First-principles data

TiMnAgS4 (space group Imma, No. 74) / DFT (LDA) / mean density of states in a window of roughly ±0.4 eV centred on E_F 0.548 states/eV per atom / largest on-site spin moment 2.794 Bohr magnetons
IrCa6Sr2 (space group Fm-3m, No. 225) / DFT (r2SCAN) / lattice parameter a 11.44 Å / ρ_calc 2.696 g cm⁻³ / mean nearest-neighbor separation 3.051 Å / closest atom–atom distance 2.767 Å
SnHf2Se6, Pb_Sn in a sheet, substituted fraction x = 1/4 / hybrid DFT (HSE06) / CBM depth below vacuum 5.85 eV
Pd4Pt4Mg (space group I4/mmm, No. 139) / EAM (force field) (remark: without LO-TO splitting) / top zone-centre optical mode 356 1/cm
MoWSe2Te2 (space group Cm, No. 8) / MACE-MPA-0+D3(BJ) (machine-learned potential) / Hill shear modulus 23.41 GPa / E_Hill 60.66 GPa / Poisson's ratio (Hill) 0.296
CoFe6 (space group R-3m, No. 166), (0001) facet, thickness t = 5.7 Å / HISS / calculated energy band gap 0.00 eV
laurionite-type HPbOI, Sb_Pb, x_Sb = 12.5% / RS-DDH / calculated highest occupied to lowest unoccupied eigenvalue gap 1.893 eV / total spin magnetic moment of the cell 1 Bohr magnetons / largest on-site spin moment 0.178 Bohr magnetons
CuPt6Co5, (010) film, approximately 11 Å in thickness, {110}-oriented in the parent tetragonal frame, iron in place of the outermost cobalt / DFT-PBEsol / mean nearest-neighbor separation 2.580 Å / geometric thickness (center to center of the outermost atoms) 9.525 Å / d_NN between a substituted site and the rest of the film 2.578 Å
IrTbSi3 (space group I4mm, No. 107), Al_Si (5-fold site), substituted fraction x = 1/15 / DFT (r2SCAN) / ΔE_sub 0.32 eV
AuPt2Te3 (space group P-3m1, No. 164), (0001) facet, thickness t = 5.1 Å / DFT (r2SCAN) (remark: doubtful: the gap is so narrow that the bands may be crossed or inverted) / calculated direct gap E_g,dir 0.368 eV
KTaO3 (space group Pm-3m), Sn substituting for Ta, 1 in 8 / BEEF-vdW (remark: doubtful) / total spin magnetic moment of the cell 0.319 Bohr magnetons / largest on-site spin moment 0.027 Bohr magnetons
GaMg (space group P-6m2, No. 187), In_Ga, substituted fraction x = 1/18 / mBEEF (remark: doubtful) / mean density of states in a window of roughly ±0.4 eV centred on E_F 0.337 states/eV per atom
Ti5Si3 (space group I4/mcm, No. 140), v_Ti× (14-fold site), Si-rich limit, 32-atom supercell / hybrid DFT (HSE06) (remark: doubtful: it includes the strain energy of another functional's geometry) / formation enthalpy 1.73 eV
PbPdLa (space group P-62m, No. 189), (10-10) facet, thickness t = 6.7 Å / SevenNet-l3i5 (machine-learned potential) / surface energy per unit area 0.72 J/m²
TaNiGe (space group Pnma), (100) surface, 6.2 Å film / SevenNet-0 (machine-learned potential) / surface energy per unit area 2.10 J/m²
Ag5Zr (space group P4/mmm, No. 123), Mg_Ag (site 3 of 3), substituted fraction x = 1/20 / r²SCAN+rVV10 / ΔE_sub -0.11 eV
SrY2O4 (space group Cmcm) / MACE-MPA-0+D3(BJ) (machine-learned potential) / bulk modulus B_0 124 GPa
Bi4Sc2Ba3 (space group C2/m, No. 12), v_Bi× (6-fold site), 27-site supercell / r²SCAN+rVV10 / total spin magnetic moment of the cell 3 Bohr magnetons / largest on-site spin moment 0.774 Bohr magnetons
Ga3AgAs2Se2 (space group P-4m2, No. 115) / hybrid DFT (HSE06) / calculated largest gap near E_F 0.978 eV / calculated highest occupied to lowest unoccupied eigenvalue gap 0.978 eV
Mg3Nb6O11 (space group P-3m1), Rh substituting for Mg (4-fold site), 1 in 6 / vdW-DF-cx (remark: doubtful: it includes the strain energy of another functional's geometry) / ΔE_sub 6.69 eV
In4ScN5 (space group Cm, No. 8), Si_In (site 4 of 4), substituted fraction x = 1/12 / DFT (r2SCAN) / ΔE_sub -2.01 eV
Sn2TaS4Se2 (space group P1, No. 1), v_Sn× (next to 3 S and 3 Se), 36-site supercell / HSEsol / mean density of states in a window of roughly ±0.4 eV centred on E_F 0.036 states/eV per atom
Mo6Ta2Ti (space group P-31m, No. 162), Cr_Mo, substituted fraction x = 1/18 / DFT (r2SCAN) / ΔE_sub 0.81 eV
Bi2Ni4Zr3Sb2 (space group Fmm2, No. 42), Bi_Zr× (site 1 of 2), 33-atom host supercell, chemical potentials taken from the elemental phases / r²SCAN-L (remark: doubtful: it includes the strain energy of another functional's geometry) / formation enthalpy 3.35 eV
TiSbTe (space group C2/m, No. 12), Sb_Ti×, 30-atom host supercell, chemical potentials taken from the elemental phases / hybrid DFT (HSE06) (remark: doubtful: it includes the strain energy of another functional's geometry) / formation enthalpy 3.57 eV
NiSc2As (space group Amm2, No. 38), (010) facet, thickness t = 9.1 Å / DFT (r2SCAN) / surface energy per unit area 1.74 J/m²
Ag5Sc (space group P4/mmm, No. 123), Au_Ag (next to 10 Ag), substituted fraction x = 1/20 / r²SCAN-L (remark: doubtful: it includes the strain energy of another functional's geometry) / ΔE_sub -0.21 eV
GaIn5Mg4 (space group P-1, No. 2), (100) facet, thickness t = 10.2 Å / r²SCAN+D3(BJ)-ATM / mean density of states in a window of roughly ±0.2 eV centred on E_F 0.426 states/eV per atom
dittmarite-type KH2MnPO5 / r²SCAN+SOC (remark: not the ground state) / net magnetization 0.50 Bohr magnetons per atom
MoCoGe (space group Pnma) / DFT (r2SCAN) / mean atomic volume 13.2 Å3/atom
Pb4CaS5 (space group Immm, No. 71), (010) facet, thickness t = 8.8 Å / PET-OMat-S (machine-learned potential) / surface energy per unit area 0.26 J/m²
IrO3 (space group R-3c), (11-20) surface, 4.8 Å film / DFT (r2SCAN) / mean density of states in a window of roughly ±0.2 eV centred on E_F 0.445 states/eV per atom